First-principles data

At the r²SCAN level, AgInS₂ (R3m, No. 160) shows an elastic constant (C11) of 97.1 GPa, an elastic constant (C12) of 47.8 GPa, an elastic constant (C13) of 54.3 GPa, an elastic constant (C33) of 126 GPa, an elastic constant (C44) of 12.5 GPa and an elastic constant (C14) of -8.1 GPa.

At the r²SCAN level, K₂Na₃AuO₄ (C2/m, No. 12) shows a bulk over shear modulus of 3.06, a longitudinal sound speed of 4.14 km/s, a transverse sound speed of 1.98 km/s, a mean sound speed of 2.22 km/s, a Debye temperature of 260 K and a minimum lattice thermal conductivity of 0.69 W/(m K).

According to r²SCAN, VMo₄ (R3̄m, No. 166) has a resistivity times mean free path along worst axis of 8.12 ×10⁻¹⁶ Ω m².

At the r2SCAN+U level, MnP₃O₉ (P2₁2₁2₁, No. 19) shows a distance to the next valence band of its spin of 0.00 eV.

According to r2SCAN+rVV10, C₂₂H₂₀Ag₂F₆N₄O₆S₂ (P1̄, No. 2) has a field gradient Vzz (Ag) of -15.6 ×10²¹ V/m², a field gradient's asymmetry (Ag) of 0.50, a field gradient Vzz (S) of 2.74 ×10²¹ V/m², a field gradient's asymmetry (S) of 0.76, a quadrupole coupling size (S) of 4.60 MHz and a highest NQR line (S) of 2.51 MHz.

According to r²SCAN, Na2PtCl2F4 (C2/m) has a cohesive energy with spin-orbit coupling of 3.43 eV/atom.

According to r²SCAN, Li₂Ce₂O₂TeSe (P4mm, No. 99) has a volume of 19.8 Å³/atom.

According to r²SCAN, Cr23C6-type Co₂₃B₆ has an electrons per atom (filled shells, Co 3d) of 7.8, a band centre from the Fermi level (filled shells, Co 3d) of -2.72 eV, an electrons per atom (filled shells, B 2p) of 2.9 and a band centre from the Fermi level (filled shells, B 2p) of -4.79 eV.

At the r²SCAN level, ScPd₂Si (Cmcm, No. 63) shows a bulk modulus of 151 GPa.

At the r²SCAN level, Zr₄PtAg (P4/mmm, No. 123) shows a nearest neighbours (Zr–Pt) of 2.88 Å and a nearest neighbours (Zr–Ag) of 3.02 Å.

According to r²SCAN, VIrPtZn (P4mm, No. 99) has a states at the Fermi level of 0.37 per eV per atom.

At the r²SCAN level, Sr₂ZnSn₃ (Cm, No. 8) shows a volume of 30.5 Å³/atom.